Simulation summary

According to r2SCAN+rVV10 with HSE06 band edges, hexagonal MoS2(0001) covered by CaZn2As2(0001) has a valence-band edge of CaZn2As2 above that of MoS2 of 1.15 eV and a conduction-band edge of CaZn2As2 above that of MoS2 of 0.91 eV.